Simulation summary

cubic Laves phase SrPd2 (Fd-3m) / r²SCAN / mass density 8.22 g/cm3 / ΔE vs. competing phases -63 meV per atom / cohesive energy of the solid 3.99 eV per atom / density of states at the Fermi level 0.33 per eV per atom [observed: density 8.474 g/cm³ (Cu2Mg type (C15))]
Ca2MgGe2O7 (P-421m) / r²SCAN / mass density 3.67 g/cm3 / ΔE vs. competing phases 54 meV per atom / cohesive energy of the solid 5.37 eV per atom
Pm16TeSe7O48 (P-1) / r²SCAN / mass density 6.61 g/cm3 / ΔE vs. competing phases 52 meV per atom
W5Si3 (I4/mcm) / r²SCAN / mass density 14.60 g/cm3 / ΔE vs. competing phases 21 meV per atom / cohesive energy of the solid 6.89 eV per atom / density of states at the Fermi level 0.46 per eV per atom [observed: density 14.4 g/cm³ (298 K)]
EuIn2 (P63/mmc) / r²SCAN / mass density 7.50 g/cm3 / ΔE vs. competing phases -67 meV per atom / cohesive energy of the solid 2.97 eV per atom / density of states at the Fermi level 0.16 per eV per atom
monoclinic Gd2O3 (C2/m) / r²SCAN+rVV10 / mass density 8.41 g/cm3 / ΔE vs. competing phases 8 meV per atom / cohesive energy of the solid 7.18 eV per atom [observed: density 8.298 g/cm³ (monoclinic)]
Ti6GaSn (Amm2), without spin polarization / r²SCAN / mass density 5.76 g/cm3 / cohesive energy of the solid 4.59 eV per atom / density of states at the Fermi level 0.822 per eV per atom
Y3AsN2 (P63/mmc), without spin polarization / r²SCAN / mass density 5.83 g/cm3 / cohesive energy of the solid 5.84 eV per atom / density of states at the Fermi level 0.26 per eV per atom
MnRuAs (P-62m) / r²SCAN / mass density 8.65 g/cm3 / ΔE vs. competing phases -75 meV per atom / cohesive energy of the solid 4.52 eV per atom / density of states at the Fermi level 0.20 per eV per atom
Co21In2B6 (Fm-3m) / r²SCAN / mass density 8.70 g/cm3 / ΔE vs. competing phases 60 meV per atom / cohesive energy of the solid 4.93 eV per atom / density of states at the Fermi level 0.85 per eV per atom
RbNaO (P4/nmm) / r²SCAN / mass density 3.88 g/cm3 / ΔE vs. competing phases -6 meV per atom / cohesive energy of the solid 2.77 eV per atom
Bi2SiTe4 (R-3m) / rev-vdW-DF2 / mass density 7.13 g/cm3 / ΔE vs. competing phases 88 meV per atom
Na3LiWO5 (P-1) / r²SCAN / mass density 4.98 g/cm3 / ΔE vs. competing phases -2 meV per atom / cohesive energy of the solid 4.93 eV per atom
Ge2SiO6 (C2/c) / r²SCAN / mass density 3.37 g/cm3 / ΔE vs. competing phases 76 meV per atom / cohesive energy of the solid 5.42 eV per atom
LaCeNiPt (Amm2) / r²SCAN / mass density 9.41 g/cm3 / ΔE vs. competing phases 93 meV per atom / cohesive energy of the solid 5.30 eV per atom / density of states at the Fermi level 1.36 per eV per atom
BaPd3Tl2 (P6mm) / r²SCAN / mass density 10.49 g/cm3 / ΔE vs. competing phases -27 meV per atom / cohesive energy of the solid 3.57 eV per atom / density of states at the Fermi level 0.29 per eV per atom
CaSiF6 (R-3) / r²SCAN / mass density 2.80 g/cm3 / ΔE vs. competing phases -65 meV per atom / cohesive energy of the solid 5.27 eV per atom [observed: CaSiF6 (phase not stated): density 2.662 g/cm³ (290.7 K)]
InS (Pnnm) / r²SCAN / mass density 4.91 g/cm3 / ΔE vs. competing phases -37 meV per atom / cohesive energy of the solid 3.38 eV per atom [observed: density 5.18 g/cm³]
PtAg24Sn7 (Imm2) / r²SCAN / mass density 10.12 g/cm3 / ΔE vs. competing phases 59 meV per atom / cohesive energy of the solid 3.03 eV per atom / density of states at the Fermi level 0.26 per eV per atom
Sc2WC2 (C2/c) / r²SCAN / mass density 7.07 g/cm3 / ΔE vs. competing phases -37 meV per atom / cohesive energy of the solid 6.82 eV per atom / density of states at the Fermi level 0.39 per eV per atom
MgFeV(P2O7)2 (P1) / r²SCAN+U / mass density 3.05 g/cm3 / ΔE vs. competing phases 26 meV per atom
CsCl-type MgPd (Pm-3m) / r²SCAN / mass density 6.93 g/cm3 / ΔE vs. competing phases -78 meV per atom / cohesive energy of the solid 3.63 eV per atom / density of states at the Fermi level 0.40 per eV per atom
Hf8Ti8Pd48C (P3m1), without spin polarization / r²SCAN / mass density 11.62 g/cm3 / cohesive energy of the solid 5.19 eV per atom / density of states at the Fermi level 0.394 per eV per atom
Ba8LaCr7F40 (P1) / r²SCAN+U / mass density 4.87 g/cm3 / ΔE vs. competing phases 27 meV per atom